Calculated properties

LAK ΔSCF on r2SCAN geometries run on amorphous In-Ga-Zn oxide (In:Ga:Zn = 2:1:1), O atom (neighbours Zn at 1.98 Å (which has 5 O), In at 2.02 Å (5 O), In at 2.15 Å (6 O); 3.02 Å from the defect) at an O vacancy (charge 0; the missing O was bonded to 2 In and 1 Ga; nearest metals Ga at 1.6 Å, In at 1.9 Å, In at 2.6 Å, Zn at 2.7 Å and Zn at 2.9 Å) (remark: not checked against measurements; a learned potential made the glass) finished: O 1s chemical shift in binding energy, referenced to the average of all O sites in the defect-free film = -0.41 eV
rev-vdW-DF2//r2SCAN+rVV10 run on amorphous HfO₂ with 6.7×10¹⁴ OH/cm², reaction O-H* + Ti(NMe2)4 → O-Ti(NMe2)3* + HNMe2 (Ti(NMe2)4 = tetrakis(dimethylamido)titanium), 1.19 nm² cell (remark: r2SCAN+rVV10 missed its lab check on barriers; includes a rearrangement of the surface; one patch of a glass that a learned potential made; other bonds change too) finished: Ea from the adsorbed state = 0.10 eV
transition-state theory on rev-vdW-DF2//r2SCAN+rVV10 run on amorphous InGaZnO4 with 6.9 OH per nm², reaction C4H9S* + H* → BuSH at a full inhibitor layer of butanethiol (bound by BuSH + OH* → C4H9S* + H2O; 5.2 per nm²), 1.16 nm² cell (remark: r2SCAN+rVV10 missed its lab check on layers' densities and losses; one patch of a glass that a learned potential made; the slab has a lower form) finished: Arrhenius activation energy for the forward reaction (250 °C) = 1.01 eV, decadic logarithm of the rate constant for the forward step in s⁻¹ at 250 °C = 3.2, lg(k_rev/s⁻¹), T = 250 °C = 12.2, Ea,des of the gaseous product at 250 °C (Arrhenius) = 0.70 eV, log10 of the rate coefficient for desorption of the gaseous product in s⁻¹ at 250 °C = 11.1
r2SCAN-D4//PBE0-D3(BJ) run on the gas-phase reaction Ti(NMe2)3(StBu) → Ti(NMe2)3 + StBu (remark: not checked against measurements) finished: bond dissociation energy at 298 K (as an enthalpy) = 340.9 kJ/mol
rev-vdW-DF2//r2SCAN+rVV10 run on bare Mo(110) surface, reaction MoCp2H2 → MoH(C5H5)2* + H* (MoCp2H2 = bis(cyclopentadienyl)dihydridomolybdenum) at a full inhibitor layer of bis(dimethylamino)dimethylsilane (bound by SiMe2(NMe2)2 → SiC6H17N2* + ½ H2; 2.0 per nm²), less one molecule per cell,, 1.54 nm² cell (remark: not checked against measurements) finished: apparent activation energy relative to the separated reactants = -1.74 eV, Ea from the adsorbed state = 0.17 eV, transition-state energy difference between the inhibited and uninhibited surfaces (inhibited − uninhibited, each at its best site) = 1.17 eV, reaction energy from the separated reactants to the adsorbed products = -2.41 eV
r2SCAN on r2SCAN+rVV10 geometries run on Ru(0001), with a quarter layer of O in hcp hollows (2×2), C atom (in CH3; bonded to 3 H, and to Ru of the surface; one of 2 alike) of reacted InMe3 (split into CH3In (on Ru) and 2 × CH3 (on Ru)), coverage 0.99 per nm² (remark: other products may be lower) finished: ground-state Bader charge of C = -0.29 e, QTAIM charge of C in the presence of the core hole, including the hole's charge = -1.15 e, screening electrons gained by the adsorbate with the core hole (Bader count, which overstates charge transfer) = 0.73
B3LYP-D4/C-PCM run on second intermediate in the aqueous cleavage of the Si-Si bond of SiH(GeH3)2-SiH3 (a cluster model of SiGe) by OH⁻, 3 further explicit waters, etchant at 1 mol/L, associative path; at this point: with the bond broken and a new group on the center finished: interatomic distance r(Si-Si) for the bond to the departing group = 4.072 Å, new Si–O bond length = 1.669 Å, angle between the newly bound group and the leaving group at the reaction center = 47 deg
transition-state theory on CCSD(T)//PBE0-D3(BJ) run on gas-phase reaction B(OEt)3 + H2S → B(OEt)2(SH) + EtOH (remark: not checked against measurements; the barrier from the reactants' complex may be much higher) finished: common logarithm of the pseudo-unimolecular rate constant in s⁻¹ at 200 °C with the co-reactant at 100 Pa = -11.1, common logarithm of the pseudo-unimolecular rate constant in s⁻¹ at 300 °C with the co-reactant at 100 Pa = -8.7, common logarithm of the pseudo-unimolecular rate constant in s⁻¹ at 400 °C with the co-reactant at 100 Pa = -7.0
ωB97M-V/SMD//B3LYP-D4 run on the aqueous cleavage of the Si-Si bond of Si(SiH3)2(OH)-SiH3 (a cluster model of silicon) by OH⁻, 3 further explicit waters, etchant at 1 mol/L, associative path (remark: this method missed its lab check; the change with temperature is unreliable) finished: free energy of activation ΔG_act (80 °C, max. rise from reactants or any prior minimum) = 50.5 kJ/mol, log₁₀(k_TST/s⁻¹) per bond (80 °C, [etchant] = 1 M) = 5.4
r2SCAN+rVV10 on rescaled rev-vdW-DF2 geometries run on O ingress at the Si-terminated (101̄2) face of TaSi₂, 1.0 O atoms/nm², from its most stable site up to 2.15 Å deep to that 2.15 to 4.3 Å deep (remark: not checked against measurements) finished: overall activation energy (no ZPE) = 0.80 eV
ωB97M-V//r2SCAN+rVV10 run on SF₆ on fluorinated α-Al₂O₃(0001) with 15.3 bridging F/nm², coverage 0.73 per nm², intact (remark: not checked against measurements) finished: energy of adsorption, negative when adsorption is favorable = -0.23 eV
HSE06 ΔSCF on r2SCAN+rVV10 geometries run on fluorinated anatase TiO2(001), with 4.7 terminal F per nm², surface Ti atom (bonded to 5 O; 1.6 Å below the surface's top heavy atom; one of 3 alike) (remark: its lab check passed, but had no case like this; the real surface's full reconstruction is left out; its calibration, in a metal, may not carry over; less sure for a transition metal in a compound) finished: titanium 2p3/2 ionisation energy referred to the vacuum level and calibrated against one measured line = 464.47 eV
LDA run on parallel-stacked 4-layer WSe₂ with an AbA BcB AbA BcB sequence, sites lettered from the bottom, anions in capitals, doped by two symmetric gates, carriers at 300 K, atoms held fixed (remark: not checked against measurements) finished: fraction of the doped electrons in layer 3 from the bottom at n = 1×10¹³ cm⁻² = 0.37, fraction of the doped electrons in layer 4 from the bottom at n = 1×10¹³ cm⁻² = 0.15, fraction of the doped electrons in layer 1 from the bottom at n = 3×10¹³ cm⁻² = 0.23, fraction of the doped electrons in layer 2 from the bottom at n = 3×10¹³ cm⁻² = 0.26, fraction of the doped electrons in layer 3 from the bottom at n = 3×10¹³ cm⁻² = 0.33, fraction of the doped electrons in layer 4 from the bottom at n = 3×10¹³ cm⁻² = 0.18
rev-vdW-DF2//r2SCAN+rVV10 run on bare W(110) surface, reaction [C4H9N]H* + HfCl4 → [C4H9N]HfCl3* + HCl at a full inhibitor layer of butylamine (bound by BuNH2 → C4H10N* + ½ H2; 6.1 per nm²), less one molecule per cell,, 1.48 nm² cell (remark: not checked against measurements; from a constrained structure, not a true saddle; the top may be a constrained point on the way into the layer) finished: apparent activation energy relative to the separated reactants = 1.83 eV
HSEsol run on wurtzite ZnO (P63mc), Ru on Zn's site, in its lowest form at each charge (remark: not checked against measurements) finished: (2+/+) defect level above the top of the valence band = 1.73 eV, pressure coefficient of the energy separation from the VBM up to the (+2/+1) level = -12 meV/GPa, ∂(E_CBM − ε(+2/+1))/∂P = 27 meV/GPa
transition-state theory on r2SCAN+rVV10 run on TiN (100), bare, reaction [C3H7Cl2Si]* + MoO2Cl2 → Cl* + [C3H7Cl2Si]MoO2Cl* at a full inhibitor layer of trichloro(propyl)silane (bound by Si(nPr)Cl3 → SiC3H7Cl2* + Cl*; 1.7 per nm²), 1.78 nm² cell, gas at 10 Pa (remark: not checked against measurements; from a constrained structure, not a true saddle; the top lies beyond the product, and no barrier on the way was located; with estimated vibrations) finished: log10 of the prefactor of the reaction from the adsorbed state in s⁻¹ at 400 °C = 13.2
HSE run on GaN (gallium mononitride), Ge_N, in its lowest form at each charge (remark: not checked against measurements) finished: minimum principal component of the elastic dipole tensor, charge state -1, Fermi level at the valence band maximum (positive for expansion) = 23.1 eV, intermediate principal value of the force dipole tensor (elastic dipole, positive for dilation of the crystal) in the -1 charge state, EF at the valence band top = 23.1 eV, P1 in the -1 charge state for EF = Ev (elastic dipole principal values ordered P1 ≥ P2 ≥ P3, positive for dilatation of the crystal) = 26.6 eV
rev-vdW-DF2 run on Al_Mo in Mo₃Si(110) (Si-terminated, site depth 0.6 Å) (remark: this method missed its lab check on pure metals) finished: Al-for-Mo substitution energy vs. solid aluminum and molybdenum = 0.17 eV, segregation energy relative to the equivalent site 4.1 Å below the surface (negative if this site is favored) = -0.58 eV
HSE06 ΔSCF on r2SCAN geometries run on indium zinc oxide (amorphous, 2 In per 1 Zn), In atom (neighbours O at 2.04, 2.11, 2.21 and 2.36 Å; H at 1.82 Å; nearest metal Zn at 3.10 Å; 1.82 Å from the defect) at interstitial H (charge -1; as H on metal; nearest metals In at 1.8 Å, In at 2.1 Å, In at 2.7 Å, Zn at 3.1 Å and Zn at 3.4 Å) (remark: not checked against measurements; a learned potential made the glass; usually not the lowest form at this charge; without the cell's charged background, about 0.2 eV higher per unit of positive charge) finished: In 3d chemical shift in binding energy, referenced to the average of all In sites in the defect-free film = 0.28 eV
RPBE run on hcp Co (P63/mmc), Mo on Co's site next to a vacancy of Co, in the lowest form on its migration path (remark: a rival form or path lies close; this method missed its lab check) finished: lowest eigenvalue of the elastic dipole tensor (positive for lattice expansion) = -1.5 eV, median of the three elastic dipole tensor eigenvalues (positive when the crystal tends to expand) = 0.0 eV, largest eigenvalue of the defect force-dipole tensor (positive when the defect expands the lattice) = 2.3 eV
r2SCAN + Landauer transport run on Al-site Mn in the Σ5 (310)/[001] symmetric tilt GB of NiAl with the CsCl structure, 3.86 solute atoms per nm² (remark: this method missed its lab check on pure metals' clean boundaries; what a magnetic solute adds depends strongly on the functional; may not be converged) finished: spin-up channel area-specific resistance = 1.12 fΩ m², spin-down resistance-area product = 1.50 fΩ m²
r²SCAN run on WO3 (P21/c), As on W's site (remark: this charge state isn't settled) finished: As local moment for q = +2 (PAW sphere) = -0.01 μ_B
GGA-PBEsol run on Σ41 (443)[1-10] symmetric tilt grain boundary in fcc Ir (remark: not checked against measurements; a lower structure may exist; the cut leaves faces that lie above the crystal's plain ones) finished: work of separation = 5.11 J m-2
detailed balance with unit sticking on optB88-vdW//rev-vdW-DF2 run on HF adsorbate on PtSi(011) with Si termination, indexed with axes b < a < c (remark: the same calculation in rev-vdW-DF2 missed its lab check on binding energies) finished: lg(k_des/s⁻¹) at T = 200 °C = 11.4, lg(k_des/s⁻¹) at T = 300 °C = 11.7, lg(k_des/s⁻¹) at T = 400 °C = 11.9